{"formula": "NiS3O9", "sg": "Cc", "xc": "r2SCAN+U and HSE06", "elastic stiffness constant C11 [GPa]": 44.0, "elastic stiffness constant C12 [GPa]": 20.1, "elastic stiffness constant C13 [GPa]": 17.3, "elastic stiffness constant C22 [GPa]": 47.8, "elastic stiffness constant C23 [GPa]": 19.6, "elastic stiffness constant C33 [GPa]": 71.7}
{"formula": "BiAuSrBa", "sg": "F-43m", "xc": "r2SCAN+rVV10 and r2SCAN", "elastic stiffness constant C11 [GPa]": 75.0, "elastic stiffness constant C12 [GPa]": 19.2, "elastic stiffness constant C44 [GPa]": 13.8}